Calculated properties

With rev-vdW-DF2//r²SCAN+rVV10, we obtain for the reaction O-AlMeCl* + H2O2 → O-AlCl(OOH)* + CH4 (co-reactant's ligand exchange; following O-H* + AlMe2Cl → O-AlMeCl* + CH4; the grafted Al is bonded to one O and one OH of the surface) on α-cristobalite SiO2(101) surface with 4.9 single silanol groups/nm² (slab area 1.63 nm² per cell) (remark: not checked against measurements) a reactant adsorption energy (negative if bound) of -0.83 eV, a ΔE from infinitely separated reactants to infinitely separated products of -1.36 eV, an energy of reaction ΔE_r at the most favourable site studied (reactants and products both separated) of -1.47 eV, an energy of reaction with all products still adsorbed, relative to the isolated reactants of -1.55 eV and a desorption energy of the gaseous byproduct of 0.19 eV.